| Compound | System | Functional | Remark | q(E_F = E_VBM), 4H-SiC [e] | Most stable charge state when E_F lies at the CBM of 4H-SiC [e] |
|---|---|---|---|---|---|
| extra carbon atom in an interstitial position near the SiO2/SiC(1-100) boundary (4H polytype) | 1.0 Å deep in a-SiO2 from interface 1, 1 C + 1 O bonded in charge state +2, 1 O bonded in charge state -2 | HSE06 hybrid DFT | one site in one model; shallow levels aren't counted; includes a wider rearrangement of the stack; its rebonding leaves an atom further out short of a bond | 1 | -1 |